Computed values

C20H17O2P (Cc, monoclinic) / r2SCAN+rVV10 / nearest neighbours (C–H): 1.08 Å / nearest neighbours (C–O): 1.22 Å / nearest neighbours (C–C): 1.38 Å / nearest neighbours (P–O): 1.50 Å
MoCr5 (Cmmm, orthorhombic) / r2SCAN / nearest neighbours (Cr–Cr): 2.54 Å / nearest neighbours (Mo–Cr): 2.59 Å
La2PdPt4Ge3 (P-4m2) / r2SCAN / nearest neighbours (Pt–Ge): 2.42 Å / nearest neighbours (Pd–Pt): 2.64 Å / nearest neighbours (La–Pt): 3.22 Å
ScPt8 (I4/mmm, tetragonal) / r2SCAN / nearest neighbours (Pt–Pt): 2.77 Å / nearest neighbours (Sc–Pt): 2.78 Å
La2AgGaTe5 (Cmc21, orthorhombic) / r2SCAN+rVV10 / nearest neighbours (Ga–Te): 2.60 Å / nearest neighbours (Ag–Te): 2.80 Å / nearest neighbours (La–Te): 3.18 Å
Rb2YPuO4 (P2/m, monoclinic) / r2SCAN / nearest neighbours (Y–O): 2.32 Å / nearest neighbours (Pu–O): 2.38 Å / nearest neighbours (Rb–O): 2.91 Å
CsCeReN4 (P21/m, monoclinic) / r2SCAN / nearest neighbours (Re–N): 1.77 Å / nearest neighbours (Ce–N): 2.33 Å / nearest neighbours (Cs–N): 3.06 Å
GdNpO4 (P4/mmm, tetragonal) / r2SCAN / nearest neighbours (Np–O): 2.27 Å / nearest neighbours (Gd–O): 2.37 Å
MgHfIr2 (Fm-3m, cubic) / r2SCAN / nearest neighbours (Hf–Ir): 2.75 Å / nearest neighbours (Mg–Ir): 2.75 Å
KBaAmWO6 (F-43m, cubic) / r2SCAN / nearest neighbours (W–O): 1.93 Å / nearest neighbours (Am–O): 2.31 Å / nearest neighbours (Ba–O): 3.00 Å / nearest neighbours (K–O): 3.00 Å
U2Pu3O10 (C2/m, monoclinic) / r2SCAN+U / nearest neighbours (U–O): 2.34 Å / nearest neighbours (Pu–O): 2.35 Å
Ta2Ru3Pd3 (Pmmm, orthorhombic) / r2SCAN / nearest neighbours (Ta–Ru): 2.69 Å / nearest neighbours (Pd–Pd): 2.72 Å / nearest neighbours (Ru–Pd): 2.72 Å
LaNiRhSbP (P4/nmm) / r2SCAN / nearest neighbours (Ni–P): 2.33 Å / nearest neighbours (Ni–Sb): 2.61 Å / nearest neighbours (Rh–Sb): 2.62 Å / nearest neighbours (La–Ni): 3.08 Å
Ti2MnCu (Fm-3m) / r2SCAN / nearest neighbours (Ti–Cu): 2.60 Å / nearest neighbours (Ti–Mn): 2.60 Å
Ru2PtGa4 (I4/mmm) / r2SCAN / nearest neighbours (Pt–Ga): 2.59 Å / nearest neighbours (Ru–Ga): 2.59 Å
La8RhGa2 (C2/m, monoclinic) / r2SCAN / nearest neighbours (La–Rh): 3.01 Å / nearest neighbours (La–Ga): 3.17 Å